First-principles data

Ta5RhPt4 (space group P4/mmm, #123) | PBEsol | formation enthalpy: -0.63 eV per atom
LaGaOSe2 (space group Pca21, #29) | HSE06 | calculated largest E_g near the Fermi energy: 2.614 eV | calculated energy of the lowest unoccupied state relative to the highest occupied state: 2.614 eV
Ca10InHg5 (space group Cmme), far pair | LDA | mean density of states in a window of roughly ±0.4 eV centred on E_F: 0.952 states/eV per atom
MgVO3 (space group Cmcm, #63), substitutional Se impurity at the O site (2-fold site), 1-in-18 replacement | HSE06 | calculated largest E_g near the Fermi energy: 3.246 eV | calculated energy of the lowest unoccupied state relative to the highest occupied state: 3.246 eV | total magnetization of the cell: 6 Bohr magnetons | maximum local spin moment: 0.951 Bohr magnetons
Ti3V2C5, film, in (010) orientation,, thickness ≈ 8 Å, Cr substituted for the outermost Ti | BLYP | mean density of states in a window of roughly ±0.2 eV centred on E_F: 0.607 states/eV per atom | spin polarization near the Fermi level: 3.88 %
Mn2Zr2CGe2 (space group I4/mmm), (100) surface, 9.5 Å film | PBEsol | magnetic moment per atom: 0.38 μB/atom
SnC7 (space group P-43m, #215) | vdW-DF-cx | formation enthalpy: 1.30 eV per atom
SrNi4SbAs2 (space group P4/mmm, #123), neutral Ni antisite on the As site, 32-atom cell, chemical potentials of the pure elements | HSE06 (remark: doubtful: it includes the strain energy of another functional's geometry) | E_f: 2.13 eV
Al2B5N7 (space group Cm, #8) | GW (G0W0@r²SCAN) | calculated largest E_g near the Fermi energy: 3.382 eV | calculated energy of the lowest unoccupied state relative to the highest occupied state: 3.382 eV
MgYNiCu (space group F-43m, #216), substitutional Cd impurity at the Mg site, 1-in-8 replacement | r²SCAN+rVV10 | mean density of states in a window of roughly ±0.4 eV centred on E_F: 0.644 states/eV per atom
Ti4CP2N (space group P-3m1, #164), substitutional Sb impurity at the P site, 1-in-8 replacement | r²SCAN+SOC | substitution energy E_sub: 2.41 eV
(010) Ca2GaAl2 surface (space group C2/m, #12), t_film = 8.9 Å | HSE03 | calculated E_gap: 0.00 eV